DFT results

r2SCAN+rVV10 run on hydroxylated monoclinic HfO2(-111), with 2.3 terminal OH and 2.3 bridging OH per nm², band of the antisymmetric Si-Cl stretch of Cl bonded to Hf and Si (one mode per cell) at the reacting site after the step O-H* + Si(nPr)Cl3 → O-Si(nPr)Cl2* + HCl, 1.3 nm² cell (remark: the product may have lower forms) finished: mean length of the bonds involved in the stretch = 2.260 Å, axial component of the bond's Cartesian interatomic force constant = 2.8 eV/Å², share of the assigned vibration in the band = 32 %
HSE run on ordered Hf0.5Zr0.5O2 (Pc, #7), substitutional N impurity at the O site next to a substitutional Sc impurity at the Hf site, polar orthorhombic phase, Hf and Zr in alternate (001) planes, charge +1, spin 1/2, on the O site with 2 Hf and 1 Zr at a mean 2.11 Å, about C1 symmetry, nucleus: O with 2 Hf at 2.12 to 2.29 Å and 2 Zr at 2.16 to 2.19 Å, 2.52 Å from the atom with the most spin finished: isotropic ¹⁷O HFCC = -6.01 MHz, A_dip(¹⁷O) (A∥ = A_iso + 2A_dip) = -2.73 MHz, ¹⁷O quadrupole coupling constant = -1.52 MHz, nuclear quadrupole coupling asymmetry η = 0.68, site spin magnetisation (Voronoi-cell integration) = 0.014 electrons, net s-electron spin within the atom's projector augmented-wave sphere = 0.001 electrons